Simulation summary

crystal; symmetry; case; theory; atomic volume [Å³ per atom]
Nb1 O4 Zr1; R-3m; -0.75% uniaxial strain along [11-20]; DFT (PBE); 11
Cd3 Ge1 O6 Zn2; P3m1; -; MACE-MPA-0 (machine-learned potential); 15